According to rev-vdW-DF2, an ordered monolayer of the sulfonic acid C12H26O3S (R-SO3H → RSO3* + ½ H2, R = dodecyl) on bare (111)-oriented copper surface (3.64 molecules/nm², 1 per cell) has a gauche defect count of the molecular tails of 0 per cell, a mean number of adsorbate–substrate bonds of 3 per molecule and an average O(molecule)–Cu(surface) bond distance of 2.16 Å. At the rev-vdW-DF2 level, an ordered monolayer of the thiol C11H24OS (R-SH → RS* + H*, R = 11-hydroxyundecyl, H* on a surface anion) on Al2O3(0001) (α phase, clean surface) (2.56 molecules/nm², 1 per cell) shows a gauche defect count of the molecular tails of 0 per cell, a mean number of adsorbate–substrate bonds of 1 per molecule and an adsorbate–surface S–Al bond length of 2.21 Å. At the rev-vdW-DF2 level, an ordered monolayer of the phosphonic acid C18H39O3P (R-PO(OH)2 → RPO3* + H2, R = octadecyl) on bare (110)-oriented molybdenum surface (4.77 molecules/nm², 1 per cell) shows a gauche defect count of the molecular tails of 0 per cell, a mean number of adsorbate–substrate bonds of 3 per molecule and an average O(molecule)–Mo(surface) bond distance of 2.04 Å.